When monoclinic Al₆SbPAs₄ (#8) is calculated with GGA-PBE, the mean nearest-neighbour (NN) distance of antimony for a coordination number of 4 is 2.638 Å. We ran GGA-PBE on Al7P3Sb4 (C2) and found that its mean nearest-neighbour (NN) distance of antimony for a coordination number of 4 is 2.670 Å. We ran GGA-PBE on monoclinic In₅GaPSbAs₄ (#8) and found that its mean nearest-neighbour (NN) distance of antimony for a coordination number of 4 is 2.799 Å and its mean nearest-neighbour (NN) distance of arsenic for a coordination number of 4 is 2.656 Å. When monoclinic Ga₂AlSb₃ (#8) is calculated with GGA-PBEsol, the mean nearest-neighbour (NN) distance of antimony for a coordination number of 4 is 2.655 Å. When monoclinic ordered Ga₀.₄Al₀.₆As₀.₄Sb₀.₂P₀.₄ (#8) is calculated with GGA-PBE, the mean nearest-neighbour (NN) distance of antimony for a coordination number of 4 is 2.638 Å and the mean nearest-neighbour (NN) distance of phosphorus for a coordination number of 4 is 2.413 Å. We ran GGA-PBEsol on monoclinic Sr₃Zn₆Sb₂As₄ (#12) and found that its mean nearest-neighbour (NN) distance of antimony for a coordination number of 4 is 2.700 Å and its mean nearest-neighbour (NN) distance of arsenic for a coordination number of 4 is 2.544 Å. When monoclinic ordered In₀.₂Ga₀.₄Al₀.₄Sb₀.₂As₀.₈ (#8) is calculated with GGA-PBE, the mean nearest-neighbour (NN) distance of antimony for a coordination number of 4 is 2.659 Å and the mean nearest-neighbour (NN) distance of arsenic for a coordination number of 4 is 2.546 Å.